Calculations on the reaction Si-O-H* + Sn(NMe2)4 → Si-O-Sn(NMe2)3* + HNMe2 (next cycle's ligand exchange; following O-H* + SiCl4 → O-SiCl3* + HCl and then O-SiCl3* + H2O → O-SiCl2(OH)* + HCl and then O-SiCl2(OH)* + H2O → O-SiCl(OH)2* + HCl and then O-SiCl(OH)2* + H2O → O-Si(OH)3* + HCl; the grafted Si is bonded to one O of the surface) on (101)-oriented alpha-cristobalite SiO₂ with a silanol number of 4.9 OH/nm2 (all single silanols) (cell area 1.63 nm²) with r2SCAN+rVV10 (remark: not checked against measurements) yield an energy change on reactant adsorption (adsorbed minus separated) of -1.50 eV, an E_rxn (non-interacting reactants to non-interacting products) of -1.21 eV, an energy of the separated products relative to the separated reactants for the best site identified of -1.48 eV, a reaction energy from isolated reactants to adsorbed products (before desorption) of -2.10 eV and an E_des of the gas-phase product of 0.89 eV.
Calculations on the reaction Ga(C2H5)3(g) → Ga(C2H5)2* + C2H5* (dissociative adsorption; Ga(C2H5)2 goes to the Ge rest atom and C2H5 to the Ge adatom) at an adatom and the nearest rest atom (bare Ge and bare Ge) on clean Ge(111)-2×2 with adatoms (1.66 nm² cell) with HSE06-D3(BJ)//r2SCAN+rVV10 (remark: not checked against measurements) yield an energy of adsorption before reaction, with negative values for bound states of -1.32 eV and an energy of the product relative to the separated reactants of -2.01 eV.
Calculations on the etch step (*Si)SiBr3 + Br(g) → *Si• + SiBr4(g) (Br• breaking the last Si-Si back bond; once the site has reacted with 2 HBr) on (2×1) Si(100) with H on every dimer atom, one each (1.18 nm² supercell) with HSE06-D3(BJ)//r2SCAN+rVV10 with a ωB97M-V cluster correction (remark: not checked against measurements; without the halogen atom's spin-orbit coupling) yield an energy of adsorption before the reaction step (negative if bound) of -0.26 eV.